Calculated properties

r2SCAN meta-GGA predicts that TiNb4B6 (space group Cmmm, #65) (remark: metallic, and in good metals electrons carry most of the heat) has a B/G ratio of 1.23, a longitudinal wave velocity of 9.06 km s⁻¹, a transverse sound velocity of 5.66 km s⁻¹, a Debye-averaged speed of sound of 6.23 km s⁻¹, a Debye temp. of 843 K and a minimum lattice thermal conductivity of 2.3 W/m-K.